Simulation summary

When antipolar orthorhombic (Pbca) ZrO2 with Y on 6.25% of the cation sites and compensating vacancies on 1.56% of the O sites, with the dopants filling adjacent cation planes in turn, normal to the polar phase's c axis (no applied stress or strain, modeled with a Zr30Y2O63 cell) is calculated with r2SCAN+rVV10, the V/N_cation is 33.99 Å^3.
When wurtzite AlN with Zn on 16.7% of the cation sites and Si on 16.7% of the cation sites (stress-free, one quasi-random Al32Zn8Si8N48 cell) is calculated with r2SCAN+rVV10, the V/N_cation is 20.77 Å^3, the axial ratio is 1.613 and the internal parameter u averaged over the cell is 0.3793.
We ran r2SCAN+rVV10 on vacancy-compensated Al-doped Pca2₁ HfO2 (Al on 6.25% of cation sites, vacancies on 1.56% of O sites) with the dopants filling adjacent cation planes normal to b in turn (no applied stress or strain, modeled with a Hf30Al2O63 cell) and found that its V/N_cation is 33.03 Å^3 and its mean polar shift of the anions from ideal fluorite positions is 0.236 angstrom.
When layer-ordered wurtzite AlN with In on 25% of cation sites, all in every second (0001) cation layer (no applied stress or strain, modeled with an Al36In12N48 cell) is calculated with r2SCAN+rVV10, the V/N_cation is 23.09 Å^3, the axial ratio is 1.620 and the internal parameter u averaged over the cell is 0.3775.
When the polar Pca2₁ phase of ZrO2 with 3.12 cat.% Sr and compensating vacancies on 1.56% of O sites (-1% biaxial strain relative to the polar phase's (111) plane, lowest-energy orientation for this phase, one Zr31SrO63 SQS cell) is calculated with r2SCAN+rVV10, the V/N_cation is 33.76 Å^3 and the mean in-plane stress (tensile positive) is -3.7 GPa.
When antipolar o-ZrO2 (Pbca) with Ti substituted at 6.25% of the cation sites (+3% biaxial strain relative to the polar phase's (111) plane, lowest-energy orientation for this phase, one Zr30Ti2O64 SQS cell) is calculated with r2SCAN+rVV10, the V/N_cation is 34.57 Å^3 and the mean in-plane stress (tensile positive) is 10.9 GPa.
We ran r2SCAN+rVV10 on tetragonal (P42/nmc) HfO2 with uncompensated O vacancies on 3.12% of the O sites (clamping: polar-phase (111) plane at +2% biaxial strain, orientation: lowest in energy for this phase, cell: Hf32O62) (remark: the tetragonal cell is distorted, and is tetragonal only on average) and found that its V/N_cation is 33.35 Å^3 and its mean in-plane stress (tensile positive) is 2.0 GPa.
When antipolar Pbca-ZrO2 with 3.12% of the host cations replaced by calcium and 6.25% by tantalum (zero stress, one Zr29Ta2CaO64 special quasirandom structure (SQS)) is calculated with r2SCAN+rVV10, the V/N_cation is 33.59 Å^3.
When rock salt Al0.67Sc0.33N with Y on 12.5% of the cation sites (stress-free, one quasi-random Al26Sc16Y6N48 cell) is calculated with r2SCAN+rVV10, the V/N_cation is 20.59 Å^3.
We ran r2SCAN+rVV10 on rock salt Al0.67Sc0.33N with Ca on 4.17% of the cation sites and O on 4.17% of the anion sites (stress-free, one quasi-random Al30Sc16Ca2N46O2 cell) and found that its V/N_cation is 19.20 Å^3.
When orthorhombic Pca2_1 ZrO2 with Gd and Ti on 12.5% and 6.25% of the cation sites and compensating V_O on 3.12% of the O sites (stress-free, single Zr26Gd4Ti2O62 special quasirandom structure, collective polarization reversal through the Pbcm intermediate with oxygen crossing the cation planes) is calculated with r2SCAN+rVV10 (remark: the polar phase is strongly distorted; 4f levels left out), the V/N_cation at the transition state is 34.27 Å^3 and the computed VBM–CBM gap (at the transition state) is 3.40 eV.
When ZrO2 in the polar orthorhombic Pca2_1 structure doped with Sn at 3.12% of cation sites and containing uncompensated O vacancies at 3.12% of O sites (stress-free, single Zr31SnO62 special quasirandom structure, collective polarization reversal through the Pbcm intermediate with oxygen crossing the cation planes) is calculated with r2SCAN+rVV10, the V/N_cation at the transition state is 32.97 Å^3 and the computed VBM–CBM gap (at the transition state) is 1.79 eV.